MnTiO4 in P2_1/c, No. 14 by TPSS => magnetization M 0.00 Bohr magnetons per atom